Simulation summary

formula  space group  system  functional  remark  Arrhenius activation energy of the c-axis mass-transport diffusion coefficient of Al (not the tracer coefficient) at 300 °C [eV]  log10 D_Al (cm²/s) at 100 °C, ∥ c, net transport, not tracer  log10 D_Al (cm²/s) at 300 °C, ∥ c, net transport, not tracer  log10 D_Al (cm²/s) at 400 °C, ∥ c, net transport, not tracer
Al3Hf  I4/mmm  0.2 at.% excess Hf, D022 structure  PBEsol + transition-state theory with r²SCAN vibrations  the same calculation in r2SCAN missed its lab check on diffusion in compounds; a lower path may exist  2.73  -37.6  -24.8  -21.2